Calculated properties

PBEsol predicts that Cs₂BaCd₂O₄ (space group No. 12) has a wavenumber of the lowest-lying optical phonon at the Brillouin zone centre (negative if imaginary) of 44.09 1/cm. PBEsol gives a neutral Bi interstitial in NaBiTi2O6 (space group P4mm) (30-atom cell) a largest displacement of a host atom of 2.388 Å. r2SCAN gives Nb₄W₂C₅ (space group No. 5) an electronic density of states near the Fermi level (within about 0.4 eV) of 0.379 states/eV per atom. PET-OMAD-S (machine-learned potential) predicts that a neutral Pt antisite on the B site in LaPt₃PdB (space group No. 162) (relative to the pure elements, supercell of 36 atoms) has a defect formation enthalpy ΔH_f of 3.03 eV. MACE-MPA-0 (machine-learned potential) predicts that the KGa(010) surface (space group No. 62) (t_film = 8.9 Å) has a surface energy of 0.40 J m⁻². TPSS gives Zr3NbTi2Ge4 (space group Amm2) (remark: doubtful: it includes the strain energy of another functional's geometry) a formation enthalpy of -0.79 eV per atom. EAM (force field) predicts that Ni₂Cu₇ (space group No. 162) has an incompressibility of 148 GPa. PBEsol predicts that the BaHfP₂(11-20) surface (space group No. 166) (t_film = 7.8 Å) has a CBM depth below vacuum of 3.20 eV. DD-RSH-CAM predicts that a neutral Bi-on-S antisite in KBiS2 (space group P-3m1) (36-atom cell) (remark: doubtful) has a total spin moment m_s of the cell of 1 μB. r2SCAN+SOC gives Sr₂Au₃Al₄Sb (space group No. 115) an electronic density of states near the Fermi level (within about 0.4 eV) of 0.398 states/eV per atom. PBEsol+DMFT gives layered perovskite Sr₂RuO₄ (space group No. 139) a max. long-lived d moment (PM state) of 0.823 μB and a largest equal-time local magnetic moment of any d shell of 1.729 μB. PBEsol predicts that the CaCuO₂(001) surface (space group No. 63) (t_film = 5.7 Å) has an electronic density of states near the Fermi level (within about 0.2 eV) of 0.833 states/eV per atom. AM05 predicts that a neutral Ru vacancy (next to 4 Al and 4 Ti) in Ti2TaRu6Al3 (space group P-3m1) (36-atom cell) has an electronic density of states near the Fermi level (within about 0.4 eV) of 0.609 states/eV per atom. LDA gives Sn replacing In in Mg₄Pt₂InAl (space group No. 187) (1 of 4 replaced) (remark: doubtful) an electronic density of states near the Fermi level (within about 0.4 eV) of 0.266 states/eV per atom. LDA predicts that Zr substituting for Ti in Ti2Ni2Ag (space group P4/mbm) (1 in 12) (remark: doubtful: it includes the strain energy of another functional's geometry) has a substitutional energy of -0.04 eV. PBEsol predicts that a neutral Zn monovacancy in CaAg₈Zn₄ (space group No. 12) (26-site supercell) has an electronic density of states near the Fermi level (within about 0.4 eV) of 0.328 states/eV per atom. HSE06 gives Rh₂AgZn₃ (space group No. 65) (remark: doubtful: it includes the strain energy of another functional's geometry) a formation enthalpy of -0.46 eV per atom. PBEsol predicts that the Nb₅Se₄(110) surface (space group No. 87) (t_film = 13.9 Å) has an electronic density of states near the Fermi level (within about 0.2 eV) of 0.521 states/eV per atom. HISS gives the Cr₄AlTe₈(001) surface (space group No. 216) (t_film = 16.6 Å) (remark: doubtful: this k-mesh is coarse for a metal) a workfunction of 5.65 eV. r2SCAN gives V substituting for Nb (site 3 of 3) in BaNb7O9 (space group P4/mmm) (1 in 14) a substitutional energy of 0.26 eV. MACE-MPA-0 (machine-learned potential) predicts that La2Pd2Ge (space group P4/mbm) has a C44 of 31.76 GPa, a polycrystalline Poisson's ratio ν (Hill average) of 0.339, a longitudinal acoustic velocity (polycrystalline average) of 3.647 km s⁻¹, a polycrystalline shear wave velocity of 1.799 km s⁻¹ and a θ_D^el of 208.1 K. r2SCAN predicts that WTaAs₃ (space group No. 12) has a shortest interatomic distance of 2.486 Å. PBEsol gives Ir replacing Co in VCo₃ (space group No. 221) (1 of 24 replaced) an electronic density of states near the Fermi level (within about 0.4 eV) of 0.986 states/eV per atom. PBEsol gives a neutral Te monovacancy in Ca₃NTe (space group No. 221) (relative to the pure elements, supercell of 40 atoms) a defect formation enthalpy ΔH_f of 3.63 eV. r2SCAN gives BaSr3S4 (space group P4/mmm) a V/N of 29.1 Å3/atom. rVV10+SOC gives a neutral Pd self-interstitial in HfPd₅Zn (space group No. 123) (28-site supercell) an electronic density of states near the Fermi level (within about 0.4 eV) of 0.535 states/eV per atom. r2SCAN gives a neutral In monovacancy (site 3 of 3) in In₃Al₂P₄Sb (space group No. 8) (30-site supercell) a highest spin moment of any atom of 0.487 μB. WC gives the CdSn₄Se₅(100) surface (space group No. 87) (t_film = 9.3 Å) a CBM depth below vacuum of 3.74 eV. r2SCAN predicts that the ZrIrCu(100) surface (space group No. 63) (t_film = 4.2 Å) has an electronic density of states near the Fermi level (within about 0.2 eV) of 0.683 states/eV per atom. r2SCAN predicts that the TiVO₄(110) surface (space group No. 20) (t_film = 4.6 Å) has a CBM depth below vacuum of 5.34 eV. HSE06 predicts that V substituting for Ti in Ti2Ru (space group I4/mmm) (1 in 18) has an electronic density of states near the Fermi level (within about 0.4 eV) of 0.686 states/eV per atom. PET-OMAD-S (machine-learned potential) gives Cs replacing K in K₂HfH₆ (space group No. 189) (1 of 12 replaced) a substitutional energy of 0.36 eV.